Compound	Symmetry	System	Method	Formation energy in BEEF-vdW [eV per atom]	Spread of the formation energy over BEEF-vdW's ensemble [eV per atom]	Spread of the energy above the mixture of its competing phases [meV per atom]	Share of the ensemble in which it lies below the mixture of its competing phases [%]
tetragonal CaRhSi	P4/nmm, no. 129	compare: mixture	BEEF-vdW	-0.796	0.078	30	32